{"compound": "Ni15ZnGe4", "space_group": "P4/mmm", "system": "(100) surface", "method": "r²SCAN", "surface energy per unit area [J/m²]": 2.25}
{"compound": "ordered Hf0.5Zr0.5Zn (310)", "space_group": "Fm-3m", "method": "r²SCAN", "surface energy per unit area [J/m²]": 2.08}
{"compound": "fluorite-type strontium dichloride (211)", "method": "r2SCAN+rVV10", "surface energy per unit area [J/m²]": 0.45}
{"compound": "Cs2TaNiS4 (001)", "space_group": "C2/c", "method": "r2SCAN+rVV10", "surface energy per unit area [J/m²]": 0.19}
{"compound": "HfSe (10-11)", "space_group": "P-6m2", "method": "r²SCAN", "surface energy per unit area [J/m²]": 1.45}
{"compound": "Zn3Ta2O8", "space_group": "C2/c", "system": "(111) surface", "method": "r²SCAN", "surface energy per unit area [J/m²]": 0.89}
{"compound": "ordered Ba0.875Sr0.125TiO3 (211)", "space_group": "I4mm", "method": "r²SCAN", "surface energy per unit area [J/m²]": 1.09}
{"compound": "GeVTe6 (001)", "space_group": "C2/m", "method": "r2SCAN+rVV10", "surface energy per unit area [J/m²]": 0.25}